DFT results

We ran r²SCAN on Ag2 Mg3 Sc1 in #26 and found that its shear modulus is 21.9 GPa, its tensile modulus is 58.3 GPa, its Poisson ratio is 0.33, its crystal density is 4.57 g cm⁻³, its bulk modulus (K) is 56.5 GPa and its A^U is 1.1.
We ran r²SCAN on Sr3BiO6 in R-3 and found that its principal component of the electric field gradient at the strontium site is -3.36 ×10²¹ V/m², its asymmetry parameter of the electric field gradient at Sr is 0.80, its magnitude of CQ(Sr) is 24.8 MHz and its frequency of the uppermost Sr NQR line is 3.90 MHz.
When Al1 Cu3 Pd4 in #139 is calculated with r²SCAN, the Im ε_inter at ħω = 0.5 eV is 43, the Im ε_inter at ħω = 0.75 eV is 40, the Im ε_inter at ħω = 1 eV is 38, the Im ε_inter at ħω = 1.25 eV is 32, the Im ε_inter at ħω = 1.5 eV is 26 and the Im ε_inter at ħω = 2 eV is 17.
When Ac1 Co1 O4 Sr1 in #40 is calculated with r2SCAN+U, the PDOS(EF) of strontium 4d orbitals per eV per atom of Sr is 0.012, the PDOS(EF) of cobalt 3d orbitals per eV per atom of Co is 0.24, the PDOS(EF) of actinium 6d orbitals per eV per atom of Ac is 0.012, the PDOS(EF) of actinium 5f orbitals per eV per atom of Ac is 0.005 and the PDOS(EF) of oxygen 2p orbitals per eV per atom of O is 0.12.
We ran r²SCAN on Ir1 Li2 Mg1 in #215 and found that its density of states at the Fermi level is 0.32 per eV per atom.
When PbCmV2O8 in #119 is calculated with r²SCAN, the Cm spin moment magnitude (with SOC) is 6.09 μ_B and the total spin magnetization with SOC is 5.89 μB per formula unit.
We ran r2SCAN shifted to the HSE06 gap on C2 N4 O1 Y2 in #15 and found that its photon energy at which the direct absorption coefficient reaches 1 μm⁻¹ is 4.99 eV, its calculated onset–gap separation (E_onset − E_gap) is 0.25 eV, its photon energy at which the direct absorption coefficient reaches 10 μm⁻¹ is 5.28 eV, its direct contribution to the absorption coefficient at 589 nm is 0.00 per μm and its ideal PCE at 0.5 μm absorber thickness (direct transitions only) is 0.0 %.
We ran r2SCAN+rVV10 on Am1 Cs1 Te3 Zn1 in #63 and found that its normalized first moment of the occupied Am 5f projected density of states about EF is -0.72 eV, its Te 5s PDOS per atom integrated over occupied states is 1.7, its normalized first moment of the occupied Te 5s projected density of states about EF is -10.69 eV, its Te 5p PDOS per atom integrated over occupied states is 4.7 and its normalized first moment of the occupied Te 5p projected density of states about EF is -2.00 eV.
When Bi1 K3 S3 in #198 is calculated with r2SCAN+rVV10, the principal component of the electric field gradient at the bismuth site is -34.3 ×10²¹ V/m², the asymmetry parameter of the electric field gradient at Bi is 0.00, the magnitude of CQ(Bi) is 350 MHz, the frequency of the uppermost Bi NQR line is 58.3 MHz, the principal component of the electric field gradient at the sulfur site is 13.4 ×10²¹ V/m² and the asymmetry parameter of the electric field gradient at S is 0.16.
When Al1 Ga1 Mg1 Se2 Te2 in #5 is calculated with r2SCAN+rVV10, the elastic constant C46 is -0.2 GPa.
When C6H8Be2F6N4 in #15 is calculated with r2SCAN+rVV10, the shear modulus is 12.1 GPa, the tensile modulus is 31.5 GPa, the Poisson ratio is 0.30, the crystal density is 1.96 g cm⁻³, the bulk modulus (K) is 25.5 GPa and the A^U is 1.4.
We ran r2SCAN+U on Ag2CrF5 in Immm and found that its compression modulus is 70 GPa.
When As1 Ba2 F7 in #15 is calculated with r²SCAN, the Ba 5p PDOS per atom integrated over occupied states is 5.9, the DOS-weighted average of E − E_VBM over occupied Ba 5p states is -9.67 eV, the As 4s PDOS per atom integrated over occupied states is 1.6, the DOS-weighted average of E − E_VBM over occupied As 4s states is -6.52 eV, the As 4p PDOS per atom integrated over occupied states is 1.3 and the DOS-weighted average of E − E_VBM over occupied As 4p states is -4.33 eV.
When Na2UI6 in R-3 is calculated with r2SCAN+rVV10, the largest sphere-integrated spin magnetic moment is 2.09 μ_B.
We ran r²SCAN on Co1 Rh7 in #225 and found that its shortest Co–Rh distance is 2.67 angstrom and its shortest Rh–Rh distance is 2.67 angstrom.
When Ag1 Ga2 Y3 in #123 is calculated with r²SCAN, the atomic volume is 23.1 Å³/atom.
We ran r²SCAN on Bi1 Ca2 Ge3 Pd4 in #115 and found that its Im ε_inter at ħω = 3 eV is 5.5 and its Im ε_inter at ħω = 5 eV is 7.1.
We ran r²SCAN on Pt2SnGe2 in C2/m and found that its average Bader charge of Pt is -0.90 e, its average Bader charge of Sn is 0.78 e and its average Bader charge of Ge is 0.51 e.
When Ni2 S3 in #167 is calculated with r²SCAN, the mean Ni Bader volume is 9.5 Å³ and the mean S Bader volume is 18.4 Å³.
We ran r²SCAN on Y2ZnGa2 in P4/mbm and found that its E_form is -0.62 eV atom⁻¹.
We ran r²SCAN on Ca2 O13 Si3 Y3 in #176 and found that its Y 4d PDOS per atom integrated over occupied states is 1.1, its DOS-weighted average of E − E_VBM over occupied Y 4d states is -2.70 eV, its Si 3p PDOS per atom integrated over occupied states is 0.9, its DOS-weighted average of E − E_VBM over occupied Si 3p states is -3.68 eV, its O 2p PDOS per atom integrated over occupied states is 5.1 and its DOS-weighted average of E − E_VBM over occupied O 2p states is -2.12 eV.
When EuNi2B2C in I4/mmm is calculated with r²SCAN, the λ at the reflectance dip is 570 nm and the R at the reflectance dip is 49 %.
When Cu1 Pd4 Sn1 in #12 is calculated with r²SCAN, the DOS at EF with SOC is 0.39 per eV per atom.
We ran r²SCAN on SrMgAgSi2 in I-4m2 and found that its magnitude of CQ(Mg) is 4.16 MHz, its frequency of the uppermost Mg NQR line is 1.25 MHz, its principal component of the electric field gradient at the silver site is -3.62 ×10²¹ V/m², its asymmetry parameter of the electric field gradient at Ag is 0.00, its principal component of the electric field gradient at the silicon site is -2.21 ×10²¹ V/m² and its asymmetry parameter of the electric field gradient at Si is 0.04.